Simulation summary

compound	symmetry	case	functional	result
TiPd2	I4/mmm	+3% strain along [100], no Poisson relaxation	DFT-LDA	density of states within about 0.2 eV of the Fermi energy 0.705 states/eV per atom; avg. Fermi velocity v_F 3.194 10⁵ m/s
HfNiGa	P-62m	biaxially strained by +3% in the (0001) plane, cell otherwise fixed	MVS	density of states within about 0.2 eV of the Fermi energy 0.280 states/eV per atom
WNi4Al3	I4/mmm	-	r²SCAN+rVV10	density of states within about 0.2 eV of the Fermi energy 0.499 states/eV per atom
CaLiGa3	I-4m2	-	rSCAN	density of states within about 0.2 eV of the Fermi energy 0.329 states/eV per atom
TaVMo	Imma	shear strain of +3.6% between the [010] and [001] directions	TM	density of states within about 0.2 eV of the Fermi energy 0.470 states/eV per atom
Ta3PdPt2	P4/mmm	-	DFT (PBEsol)	density of states within about 0.2 eV of the Fermi energy 0.637 states/eV per atom; shear modulus (VRH average) 115.2 GPa; Hill Young's modulus E_H 300.7 GPa; C11 466.5 GPa; C12 119.6 GPa; C13 177.4 GPa
Mg4GaSn5	P4/mmm	-	MS-PBEl	density of states within about 0.2 eV of the Fermi energy 0.417 states/eV per atom
ordered Hf1.5Ti0.5Pt3	Amm2	-	SG4	density of states within about 0.2 eV of the Fermi energy 0.504 states/eV per atom